DFT results

Q: What does TASK on r²SCAN geometries give for germanium (space group Fd-3m) with a substitutional tin concentration of 1.4×10²¹ atoms/cm³ (3.12 at.%) (periodically doped with neutral impurities, r2SCAN cell parameters from before doping, excluding SOC, CB edge read at the L point) (remark: not checked against measurements)?
A: The shift on doping of the lowest level into which the conduction band edge splits is -0.012 eV, the spectral weight of the lowest level into which the conduction band edge splits is 73 %, the shift on doping of the second-lowest level into which the conduction band edge splits is 0.187 eV and the spectral weight of the second-lowest level into which the conduction band edge splits is 23 %.

Task: estimate the LAK on r²SCAN geometries result for crystalline germanium (Fd-3m) with 6.8×10²⁰ cm⁻³ of carbon impurities occupying 1.56% of the lattice sites (periodically doped with neutral impurities, r2SCAN cell parameters from before doping, excluding SOC, CB edge read at the L point) (remark: not checked against measurements).
Answer: shift on doping of the lowest level into which the conduction band edge splits -0.566 eV, spectral weight of the lowest level into which the conduction band edge splits 12 %, shift on doping of the second-lowest level into which the conduction band edge splits -0.037 eV, spectral weight of the second-lowest level into which the conduction band edge splits 70 %, shift on doping of the third-lowest level into which the conduction band edge splits 0.063 eV and spectral weight of the third-lowest level into which the conduction band edge splits 11 %

Q: What does LAK on r²SCAN geometries give for 4H-SiC:N (P63mc, [N] = 1.3×10²¹ cm⁻³, 2.78% of Si sites) (charge-neutral periodic doping, quasicubic site bonded to 4 carbon atoms, cell fixed to the undoped r2SCAN lattice, dopant site symmetry m, no spin-orbit interaction) (remark: not checked against measurements; another form is close in energy, and other methods may prefer it; the conduction band edge is ill-defined)?
A: The shift on doping of the lowest level into which the conduction band edge splits (minority spin) is -0.520 eV, the spectral weight of the lowest level into which the conduction band edge splits (minority spin) is 20 %, the shift on doping of the second-lowest level into which the conduction band edge splits (minority spin) is -0.040 eV, the spectral weight of the second-lowest level into which the conduction band edge splits (minority spin) is 12 %, the shift on doping of the third-lowest level into which the conduction band edge splits (minority spin) is 0.193 eV and the spectral weight of the third-lowest level into which the conduction band edge splits (minority spin) is 66 %.

Q: What does LAK on r²SCAN+rVV10 geometries give for 2H-MoSe2:Re (P63/mmc, [Re] = 3.2×10²⁰ cm⁻³, 2% of Mo sites) (layered bulk, periodic dopants (q = 0), undoped r2SCAN+rVV10 cell, w/o SOC) (remark: not checked against measurements)?
A: The shift on doping of the lowest level into which the conduction band edge splits (majority spin) is -0.062 eV, the spectral weight of the lowest level into which the conduction band edge splits (majority spin) is 41 %, the shift on doping of the second-lowest level into which the conduction band edge splits (majority spin) is -0.013 eV and the spectral weight of the second-lowest level into which the conduction band edge splits (majority spin) is 55 %.